Calculated properties

| formula | space group | system | theory | surface energy [J/m²] |
|---|---|---|---|---|
| Ga₄Co₂MgGe | P2 | (111̄)-oriented surface, without spin polarization | r2SCAN+rVV10 | 1.26 |